First-principles data

(310) orthorhombic GaAs<sub>5</sub> surface in Pbam, no. 55 by r2SCAN+rVV10 => surface energy 0.35 J/m²